Simulation summary

crystal, symmetry, method, result
Zr-Rh-Pd-In compound ZrRhPdIn, #216, r2SCAN, number of electrons in occupied 4d states per Zr atom 2.8; centroid of the occupied Zr 4d PDOS (EF = 0) -2.91 eV; number of electrons in occupied 4d states per Rh atom 8.4; centroid of the occupied Rh 4d PDOS (EF = 0) -2.60 eV; number of electrons in occupied 4d states per Pd atom 9.2; centroid of the occupied Pd 4d PDOS (EF = 0) -3.73 eV
rock-salt EuO, -, r2SCAN, number of electrons in occupied 5d states per Eu atom 1.1; centroid of the occupied Eu 5d PDOS (EF = 0) -4.35 eV; number of electrons in occupied 4f states per Eu atom 6.8; centroid of the occupied Eu 4f PDOS (EF = 0) -0.40 eV; number of electrons in occupied 2p states per O atom 4.8; centroid of the occupied O 2p PDOS (EF = 0) -4.88 eV
BiTa2O6F, Imma, r2SCAN, number of electrons in occupied 2p states per O atom 4.9; centre of gravity of the occupied O 2p states with respect to the top of the valence band -2.52 eV; number of electrons in occupied 2p states per F atom 5.6; centre of gravity of the occupied F 2p states with respect to the top of the valence band -3.82 eV
iridarsenite (IrAs2), P21/c, r2SCAN, number of electrons in occupied 5d states per Ir atom 7.9; centre of gravity of the occupied Ir 5d states with respect to the top of the valence band -3.14 eV; number of electrons in occupied 4s states per As atom 1.7; centre of gravity of the occupied As 4s states with respect to the top of the valence band -11.14 eV; number of electrons in occupied 4p states per As atom 3.4; centre of gravity of the occupied As 4p states with respect to the top of the valence band -3.67 eV
weberite-type Gd₃NbO₇, #63, r2SCAN, number of electrons in occupied 2p states per O atom 4.9; centre of gravity of the occupied O 2p states with respect to the top of the valence band -2.23 eV
LiTb₂CuO₂Se₂, #115, r2SCAN, number of electrons in occupied 4p states per Se atom 5.0; centre of gravity of the occupied Se 4p states with respect to the top of the valence band -3.00 eV
SrAl2O4, C2, r2SCAN, number of electrons in occupied 3p states per Al atom 0.7; centre of gravity of the occupied Al 3p states with respect to the top of the valence band -2.70 eV; number of electrons in occupied 2p states per O atom 5.3; centre of gravity of the occupied O 2p states with respect to the top of the valence band -1.70 eV
Sr-Ru-Al compound SrRuAl₄, #51, r2SCAN, number of electrons in occupied 4d states per Ru atom 7.8; centroid of the occupied Ru 4d PDOS (EF = 0) -2.42 eV; number of electrons in occupied 3p states per Al atom 2.2; centroid of the occupied Al 3p PDOS (EF = 0) -2.90 eV
La-Cu-Al compound La₂CuAl, #11, r2SCAN, number of electrons in occupied 3p states per Al atom 2.3; centroid of the occupied Al 3p PDOS (EF = 0) -1.71 eV
Sc-In-Ga compound Sc₃In₂Ga, #123, r2SCAN, number of electrons in occupied 4s states per Ga atom 1.2; centroid of the occupied Ga 4s PDOS (EF = 0) -6.60 eV; number of electrons in occupied 4p states per Ga atom 2.5; centroid of the occupied Ga 4p PDOS (EF = 0) -2.51 eV
MgAg6Zn, P4/mmm, r2SCAN, number of electrons in occupied 4d states per Ag atom 9.9; centroid of the occupied Ag 4d PDOS (EF = 0) -5.09 eV; number of electrons in occupied 3d states per Zn atom 10; centroid of the occupied Zn 3d PDOS (EF = 0) -7.68 eV
lanthanum magnesium oxide (La₂MgO₄), #64, r2SCAN, number of electrons in occupied 5d states per La atom 1.2; centre of gravity of the occupied La 5d states with respect to the top of the valence band -2.04 eV; number of electrons in occupied 4f states per La atom 0.2; centre of gravity of the occupied La 4f states with respect to the top of the valence band -1.27 eV; number of electrons in occupied 2p states per O atom 5.0; centre of gravity of the occupied O 2p states with respect to the top of the valence band -1.51 eV